Task: estimate the PBEsol result for Sr3PbZr4(AsO4)8 (C2, #5).
Answer: formation energy -2.13 eV per atom

Task: estimate the PBEsol result for Nb4CoSi (P4/mcc, #124).
Answer: formation energy -0.39 eV per atom

Q: What does r2SCAN give for RbLiTe (P4/nmm, #129)?
A: The formation energy is -1.25 eV per atom.

Q: What does HSE06+D3 give for Zn3TeSe2 (Cc)?
A: The formation energy is -0.72 eV per atom.

Task: estimate the r2SCAN result for CaIr2O6 (P-31m, #162).
Answer: formation energy -1.40 eV per atom

Task: estimate the LDA result for LaPt3S4 (Pm-3n).
Answer: formation energy -1.02 eV per atom

Q: What does HSEsol give for TlTiWO5F (Ima2, #46)?
A: The formation energy is -2.45 eV per atom.

Task: estimate the r2SCAN+rVV10 result for Y3ZrN4 (Cmmm, #65).
Answer: formation energy -2.05 eV per atom

Task: estimate the r2SCAN result for Y3Sb2S (P-3m1, #164).
Answer: formation energy -1.65 eV per atom

Task: estimate the r2SCAN result for BaNpO3 (Pm-3m).
Answer: formation energy -3.39 eV per atom

Q: What does r2SCAN+rVV10 give for InSn2As (I-42d, #122)?
A: The formation energy is -0.01 eV per atom.

Q: What does r2SCAN give for K4Hf5O12 (P-3m1, #164)?
A: The formation energy is -3.24 eV per atom.

When SiS2 (Ibam) is measured, the formation enthalpy is -250.6 kJ/mol (298 K).
Q: What does HSE06+D3 give for CdI2-type silicon(IV) sulfide (P-3m1, #164)?
A: The formation energy is -0.71 eV per atom.

In the lab, CrB (Cmcm) shows a formation enthalpy of -75.3 kJ/mol, or -0.39 eV/atom (298.15 K).
Q: What does r2SCAN give for CrB (chromium monoboride) (Cmcm, #63) (spin polarization neglected)?
A: The formation energy is -0.41 eV per atom.

Task: estimate the r2SCAN result for V6RuGa (Pm-3, #200).
Answer: formation energy -0.28 eV per atom

Q: What does r2SCAN give for Sr2Sc2O5 (C2/m, #12)?
A: The formation energy is -3.41 eV per atom.

Q: What does r2SCAN give for Y3GaS6 (Cmc21, #36)?
A: The formation energy is -2.02 eV per atom.

Q: What does r2SCAN+U give for Ga4V2O9 (P-3c1, #165)?
A: The formation energy is -2.26 eV per atom.

Task: estimate the r2SCAN result for Cu8Ga7BO16 (P1, #1).
Answer: formation energy -1.37 eV per atom

Q: What does r2SCAN give for double perovskite Ba2MgMoO6?
A: The formation energy is -2.89 eV per atom.

Q: What does r2SCAN give for ScIn(BO3)2 (R-3, #148)?
A: The formation energy is -2.78 eV per atom.

Task: estimate the HSE06+D3 result for MgInBr3 (Pnma, #62).
Answer: formation energy -1.28 eV per atom

Task: estimate the r2SCAN+U result for Ti6Nb17MoO36 (P1, #1).
Answer: formation energy -2.80 eV per atom

Q: What does r2SCAN+rVV10 give for YAu (Cmcm, #63)?
A: The formation energy is -0.94 eV per atom.